α-cristobalite SiO2(101) slab bearing 4.9 single silanols (≡Si-OH) per square nanometer of surface, band of the bend of OH bonded to Si (mixed with the Si-O stretch of OH bonded to Si; motion of the slab's own bonds; 2 modes per cell) at the reacting site before the step O-H* + HfCp(NMe2)3 → O-Hf(C5H5)(NMe2)2* + HNMe2, A_cell = 1.6 nm² by r2SCAN+rVV10 => weight of the assigned motion in the band 60 %
pristine Mo(110), band of the up-and-down vibration of H bonded to three Mo (mixed with the in-plane vibration of H bonded to three Mo; one mode per cell) at the reacting site after the step N2H4 → NHNH2* + H* (N2H4 dissociates at a bond to H), A_cell = 1.1 nm² by r2SCAN+rVV10 (remark: the product may have lower forms) => weight of the assigned motion in the band 66 %